formula, space group, case, functional, remark, result
ScLiSn, F-43m, "neutral Sn vacancy, 24-atom cell", DFT-PBEsol, -, density of states within about 0.4 eV of the Fermi level 0.411 states/eV per atom
Ag₂Zn, "I4/mmm, #139", "Zn-site Li (Li_{Zn}), 1 in every 9 substituted", DFT-PBE, -, density of states within about 0.4 eV of the Fermi level 0.263 states/eV per atom
YBCO (YBa2Cu3O7), -, -, rSCAN, doubtful, density of states within about 0.4 eV of the Fermi level 0.326 states/eV per atom
SnSi4Ge5, Cm, "neutral Ge vacancy (site 4 of 5), 30-atom cell", DFT-PBE, -, density of states within about 0.4 eV of the Fermi level 0.197 states/eV per atom
FeNiB2, I-4m2, "Cu substituting for Ni, 25% Cu", DFT (LDA), -, density of states within about 0.4 eV of the Fermi level 0.554 states/eV per atom; spin polarisation near the Fermi level -19.92 %; net spin moment of the cell 1.574 μB; largest spin moment on one atom 0.501 μB
TiNbGe₄, "F222, #22", "Nb-site Ta (Ta_{Nb}), 25% Ta substitution", DFT-PBEsol, -, density of states within about 0.4 eV of the Fermi level 0.366 states/eV per atom
ordered NiSi₀.₂₅Ge₀.₇₅, "Pm, #6", "neutral Si monovacancy (V_{Si}), 32 atoms/cell", DFT-r2SCAN, -, density of states within about 0.4 eV of the Fermi level 0.307 states/eV per atom
AlIn3N2As2, P3m1, -, PBE+D3(BJ), -, density of states within about 0.4 eV of the Fermi level 0.216 states/eV per atom